Simulation summary

crystal; space group; case; method; remark; result
gas-phase dissociation dmap → (CH3)2NCH2C(O)CH3 + H; -; parent molecule: 1-dimethylamino-2-propoxyl radical; r²SCAN-D4//ωB97X-D3(BJ); not checked against measurements; bond strength (BDE, 0 K) 0.93 eV
iridium; Fm-3m; suspended 0.44 nm diameter [111]-oriented nanowire, 7 atoms per repeat; RPBE on rescaled r²SCAN geometries; -; "maximum atomic magnetic moment 1.44 μ_B; minimum local magnetic moment (negative if antiparallel to the largest) 0.40 μ_B; Σμ_i over all atoms in the 7-atom cell 7.51 μ_B"
1L-PtS2 on polar 1L α-In2Se3; -; 2×2 on √3×√3 cells, rotated by 30°, the polar layer strained to fit, as the polar layer's dipole switches from away from PtS2 to toward it; optB86b-vdW; not checked against measurements; "energy change ΔE 0.83 meV/Å²; change in the electrostatic potential step ΔV (vacuum above minus vacuum below) 2.215 V; relative electrostatic potential shift ΔV_avg (PtS2 atomic-site average minus polar-layer atomic-site average) 1.072 V"
SiHCl* dissociation to SiH* and Cl* on Mo/Si-terminated t-MoSi2(110); -; -; harmonic transition-state theory on RPBE//rev-vdW-DF2; -; "log10 kf(200 °C) in s⁻¹ 9.9; log10 kf(300 °C) in s⁻¹ 10.4; log10 kf(400 °C) in s⁻¹ 10.8; 300 °C reverse rate constant per site at unit coverages, log10(k/s⁻¹) 8.5"
clean tungsten (110) surface; -; ordered monolayer of the sulfonic acid C8H18O3S (R-SO3H → RSO3* + ½ H2, R = octyl), 3.54 molecules per nm², 1 per cell; rev-vdW-DF2; -; "number of gauche defects in the chains 0 per cell; average number of molecule–surface bonds 3 per molecule; bond length ⟨r(O_mol–W_surf)⟩ 2.26 Å"
baddeleyite-type hafnium oxide; -; nitrogen incorporated on the oxygen sublattice (N_{O}), charge +2, spin 1/2, on the O site with 3 Hf at a mean 2.08 Å, about C1 symmetry, nucleus: O with 1 N at 1.39 Å and 3 Hf at 2.26 to 2.28 Å, 1.39 Å from the atom with the most spin; DD-PBE0 on HSE06 geometries; -; "¹⁷O isotropic hyperfine coupling constant -12.1 MHz; b(¹⁷O) in A∥ = a + 2b -21.6 MHz; ¹⁷O quadrupolar coupling constant CQ -11.7 MHz; integrated spin magnetization in the atom's Voronoi volume 0.115 electrons"
O-substituted GaN (P63mc, N-site dopant fraction 6.25%, dopant concentration 2.7×10²¹ cm⁻³); -; periodic array of neutral dopants, at the undoped r2SCAN lattice, no spin-orbit coupling; HSE06 on r²SCAN geometries; this method missed its lab check; "electron effective mass from the plasma frequency 0.559 mₑ; intraband plasma frequency 2.60 eV"
MeCHO adsorbed on β-Si3N4(0001) with 6.0 NH2 and 6.0 NH per nm²; -; coverage 0.67 per nm², intact; HSE06-D3//r²SCAN+rVV10; "not checked against measurements; at best metastable, as a reacted form is lower in r2SCAN+rVV10"; adsorption energy (negative if bound) -0.42 eV
gaseous IrClBr⁺; -; quintet, cation of: bromochloroiridium; r²SCAN-D4//ωB97X-D3(BJ); "the singlet is spin-contaminated, so the true gap may differ much; a ground state's spin is unsure"; spin-splitting energy E_singlet − E_quintet (no ZPE) 0.39 eV
gaseous GeBrI3; -; name: bromotriiodogermane; ωB97M-V without VV10//ωB97X-D3(BJ); -; μ 0.54 D
the reaction CH2C(O)CHC(C)O* → CH2C(O)CHCO* + C* on Ru(0001); -; -; optB88-vdW//rev-vdW-DF2; the same calculation in rev-vdW-DF2 missed its lab check; activation energy from the adsorbed reactant 0.81 eV
aqueous equilibrium [FeF3(H2O)2]⁻ ⇌ [FeF3(OH)]²⁻ + H2O + H⁺; -; -; PBE0-D3(BJ)/SMD//B3LYP-D4 with no outer waters and a literature proton hydration energy; "the same calculation in ωB97M-V/SMD missed its lab check; the method's mean absolute error on like measurements is 4.1 log units"; acidity constant pK_a at 25 °C 14.6